First-principles data

## LiAgC2 (P-6m2)
HSE06 results
calculated smallest direct gap: 3.439 eV
m_h* (harmonic average over directions): 1.247 m_e

## Hf5MoC6 (C2/m)
r2SCAN results
⟨d⟩ from the Mo site to its 6 NNs: 2.256 Å

## Pt4Ni5 (I4/mmm)
BEEF-vdW results
net magnetic moment μ: 0.52 Bohr magnetons per atom

## HfNbS3Te (P3m1), +0.75% uniaxial strain along [1-100]
rev-vdW-DF2 results
ΔE vs. the undeformed cell: 0.191 meV atom⁻¹
σ (uniaxial, tension positive): 0.642 GPa